## SrScPd2Al (space group I-4m2)
MACE-MPA-0 (machine-learned potential) results
lowest optical-branch frequency at the BZ center (negative for an imaginary mode): 85.68 cm^-1